DFT results

PBE run on tetragonal TaMoIn6 (P4/mmm), +1.5% biaxial strain in (100), no Poisson relaxation finished: largest single-site spin moment (m_max) = 1.002 μB, energy relative to the unstrained structure = 5.916 meV per atom, mean in-plane stress σ∥ (positive = tensile) = 2.852 GPa